Formula, Symmetry, Method, Electron MFP for e-ph scattering ℓe-ph(300 K) [nm], Phonon contribution to the electrical resistivity at 300 K [micro-ohm cm]
Pr2Co14Al3, R-3m, "phonons alone in PBEsol, with the spins held in order, at 300 K", 6.1, 47.38
Fe8Zn, I4/mmm, "phonons alone in PBEsol, with the spins held in order, at 300 K", 6.94, 19.24